Calculated properties

| Formula | Case | Functional | Remark | Minimum bond distance r_min(Ir–Ir) [angstrom] | Length of the longest iridium–iridium bond [angstrom] | Length of the Ir-O bond to the adsorbed species [angstrom] | Length of the Ir-C bond to the adsorbed species [angstrom] |
|---|---|---|---|---|---|---|---|
| Ir(111), with a quarter layer of O in fcc hollows (2×2) | surface Ir atom (bonded to 9 Ir, and to O and C of the adsorbate; 1.3 Å below the adsorbate-free surface's top heavy atom) beside reacted CoCp(CO)2 (split into C6H5CoO (on Ir) and CO (on Ir)), coverage 0.98 per nm² | r²SCAN+rVV10 | other products may be lower | 2.63 | 2.80 | 2.20 | 2.40 |